Crystal; Symmetry; System; Method; Calculated smallest direct gap [eV]
monoclinic SnZnGe2O6; C2/c; (0 0 1) facet, 10.6 Å slab; HISS; 3.944